Simulation summary

- WS₂ in P6̄m2, hexagonal, at 0.5 GPa: HSE06+D3 change in volume -1.488 %
- Ti₃Pd₂PtGe₂Si in Amm2, orthorhombic: DFT (r2SCAN) lattice constant a 3.709 Å, lattice constant b 11.36 Å, lattice constant c 6.524 Å, density 8.757 g/cm³, mean distance to the nearest neighbour 2.547 Å, shortest distance from Pd to its first shell of neighbours 2.478 Å